compound & case & theory & remark & Eb (positive if bound) vs. interstitial H 6.3 Å into amorphous In3GaZn2O8, EF at the valence band maximum of amorphous In3GaZn2O8 [eV] & binding energy relative to interstitial H 6.3 Å into amorphous In3GaZn2O8, bound positive, midgap Fermi level of amorphous In3GaZn2O8 [eV] & H binding energy relative to interstitial H 6.3 Å into a-In3GaZn2O8, positive if bound, EF at the CBM of a-In3GaZn2O8 [eV] \\
\hline
W replacing In, plus added H, near the interface of an amorphous HfO2 layer on amorphous In3GaZn2O8 & 3.0 angstroms inside the In3GaZn2O8 (amorphous) from interface 1 & r²SCAN & one site in one model; the passivant doesn't stay bonded at the defect; not checked against measurements & -0.20 & -0.20 & -0.20 \\